PdAu2Zn3 [P4/mmm] | r²SCAN | bulk modulus B0: 141 GPa
C14H10ClN3S2 [P21] | r2SCAN+rVV10 | E_hull: 318 meV atom⁻¹ | cohesive energy of the solid: 5.04 eV atom⁻¹ | mass density: 1.59 g cm⁻³